We ran rSCAN on ScGe2 [Cmcm] (strained +1.12% in shear between [100] and [001]) and found that its density of states N(E) averaged over approximately E_F ± 0.2 eV is 0.379 states/eV per atom.
We ran DFT (PBEsol) on TiMoPtSi3 [Amm2] (+2.4% uniaxial deformation along [001]) and found that its distance from Pt to its farthest first-shell neighbor is 2.363 Å and its average lateral strain is -0.709 %.